Calculated properties

HSE06 + SOC gives Si/Sn₀.₀₉₃₇₅Ge₀.₉₀₆₂₅, strained to Si₀.₉₃₇₅Sn₀.₀₆₂₅ (001) a conduction band discontinuity ΔE_c (positive if higher in Sn0.09375Ge0.90625) of 0.515 eV, a valence band discontinuity ΔE_v (positive if higher in Si) of -1.11 eV, a calculated band gap E_g of Si of 0.918 eV and a calculated band gap E_g of Sn0.09375Ge0.90625 of 0.328 eV. HSE06 + SOC predicts that In₀.₇₅Ga₀.₂₅As₀.₈₁₂₅Sb₀.₁₈₇₅/In₀.₁₂₅Al₀.₈₇₅As₀.₂₅Sb₀.₇₅, strained to InAs (001) has a conduction band discontinuity ΔE_c (positive if higher in In₀.₁₂₅Al₀.₈₇₅As₀.₂₅Sb₀.₇₅) of 1.21 eV, a valence band discontinuity ΔE_v (positive if higher in In₀.₇₅Ga₀.₂₅As₀.₈₁₂₅Sb₀.₁₈₇₅) of 0.0653 eV, a calculated band gap E_g of In₀.₇₅Ga₀.₂₅As₀.₈₁₂₅Sb₀.₁₈₇₅ of 0.164 eV and a calculated band gap E_g of In₀.₁₂₅Al₀.₈₇₅As₀.₂₅Sb₀.₇₅ of 1.44 eV. HSE06 + SOC gives In₀.₆₂₅Al₀.₀₆₂₅Ga₀.₃₁₂₅As/AlSb₀.₂₅As₀.₇₅, strained to InP (001) a conduction band discontinuity ΔE_c (positive if higher in AlSb0.25As0.75) of 0.710 eV, a valence band discontinuity ΔE_v (positive if higher in In₀.₆₂₅Al₀.₀₆₂₅Ga₀.₃₁₂₅As) of 0.160 eV, a calculated band gap E_g of In₀.₆₂₅Al₀.₀₆₂₅Ga₀.₃₁₂₅As of 0.630 eV and a calculated band gap E_g of AlSb0.25As0.75 of 1.50 eV. HSE06 + SOC predicts that Ge₀.₉₀₆₂₅Si₀.₀₉₃₇₅/Si, strained to Si₀.₇₅Ge₀.₂₅ (001) has a conduction band discontinuity ΔE_c (positive if higher in Si) of -0.500 eV, a valence band discontinuity ΔE_v (positive if higher in Ge0.90625Si0.09375) of 0.827 eV, a calculated band gap E_g of Ge0.90625Si0.09375 of 0.634 eV and a calculated band gap E_g of Si of 0.961 eV. HSE06 + SOC gives Si/Sn₀.₀₃₁₂₅Si₀.₉₆₈₇₅, strained to Si₀.₇₅Ge₀.₂₅ (110) a conduction band discontinuity ΔE_c (positive if higher in Sn0.03125Si0.96875) of 0.0382 eV, a valence band discontinuity ΔE_v (positive if higher in Si) of -0.0602 eV, a calculated band gap E_g of Si of 1.05 eV and a calculated band gap E_g of Sn0.03125Si0.96875 of 1.03 eV. HSE06 + SOC predicts that Ge0.75Si0.25/Si, strained to Ge0.75Si0.25 (001) has a conduction band discontinuity ΔE_c (positive if higher in Si) of -0.693 eV, a valence band discontinuity ΔE_v (positive if higher in Ge0.75Si0.25) of 0.395 eV, a calculated band gap E_g of Ge0.75Si0.25 of 0.925 eV and a calculated band gap E_g of Si of 0.627 eV. HSE06 + SOC predicts that GaSb₀.₆₈₇₅P₀.₃₁₂₅/Al₀.₉₃₇₅In₀.₀₆₂₅P, strained to In₀.₀₈₁₅Ga₀.₉₁₈₅As (001) has a conduction band discontinuity ΔE_c (positive if higher in Al0.9375In0.0625P) of -0.510 eV, a valence band discontinuity ΔE_v (positive if higher in GaSb0.6875P0.3125) of 1.54 eV, a calculated band gap E_g of GaSb0.6875P0.3125 of 0.816 eV and a calculated band gap E_g of Al0.9375In0.0625P of 1.85 eV. a dielectric-dependent hybrid + SOC predicts that AgNbO3/CaSn0.5Ge0.5O3 on CaSn0.5Ge0.5O3(001) (remark: this method failed a lab check: barrier for electrons) has a conduction band discontinuity ΔE_c (positive if higher in CaSn₀.₅Ge₀.₅O₃) of 1.30 eV. HSE06 + SOC gives InP₀.₅As₀.₅/In₀.₃₁₂₅Al₀.₆₈₇₅As₀.₉₃₇₅P₀.₀₆₂₅, strained to In₀.₃₁₂₅Al₀.₆₈₇₅As₀.₉₃₇₅P₀.₀₆₂₅ (001) a conduction band discontinuity ΔE_c (positive if higher in In₀.₃₁₂₅Al₀.₆₈₇₅As₀.₉₃₇₅P₀.₀₆₂₅) of 0.801 eV, a valence band discontinuity ΔE_v (positive if higher in InP0.5As0.5) of 0.287 eV, a calculated band gap E_g of InP0.5As0.5 of 0.843 eV and a calculated band gap E_g of In₀.₃₁₂₅Al₀.₆₈₇₅As₀.₉₃₇₅P₀.₀₆₂₅ of 1.93 eV. HSE06 + SOC predicts that In0.75Al0.25As/In0.5625Al0.4375As0.6875P0.3125 on In0.875Al0.125As(001) has a conduction band discontinuity ΔE_c (positive if higher in In₀.₅₆₂₅Al₀.₄₃₇₅As₀.₆₈₇₅P₀.₃₁₂₅) of 0.369 eV, a valence band discontinuity ΔE_v (positive if higher in In₀.₇₅Al₀.₂₅As) of 0.0773 eV, a calculated band gap E_g of In₀.₇₅Al₀.₂₅As of 0.766 eV and a calculated band gap E_g of In₀.₅₆₂₅Al₀.₄₃₇₅As₀.₆₈₇₅P₀.₃₁₂₅ of 1.21 eV. HSE06 + SOC predicts that Ga₀.₇₅In₀.₂₅N/Ga₀.₀₆₂₅Al₀.₉₃₇₅N, strained to GaN (0001) has a conduction band discontinuity ΔE_c (positive if higher in Ga0.0625Al0.9375N) of 1.89 eV, a calculated band gap E_g of Ga0.75In0.25N of 2.30 eV and a calculated band gap E_g of Ga0.0625Al0.9375N of 4.93 eV. HSE06 + SOC gives CdSe/Mg₀.₃₁₂₅Cd₀.₆₈₇₅Se, strained to Zn₀.₁₂₅Cd₀.₈₇₅Se (001) a conduction band discontinuity ΔE_c (positive if higher in Mg0.3125Cd0.6875Se) of 0.342 eV, a valence band discontinuity ΔE_v (positive if higher in CdSe) of 0.239 eV, a calculated band gap E_g of CdSe of 1.37 eV and a calculated band gap E_g of Mg0.3125Cd0.6875Se of 1.96 eV.